Computed values

| compound | case | method | remark | Mo 3d5/2 BE (vs. E_F, one-point calibration to experiment) [eV] | Mo 3d5/2 binding energy shift relative to the substrate peak [eV] |
|---|---|---|---|---|---|
| pristine molybdenum (110) substrate | surface Mo atom (bonded to 10 Mo, and to S of the adsorbate; level with the adsorbate-free surface's top heavy atom) beside intact adsorbed SO2, θ = 0.89 nm⁻² | PBEsol ΔSCF on r²SCAN+rVV10 geometries | at best metastable, as a reacted form is lower | 227.48 | -0.42 |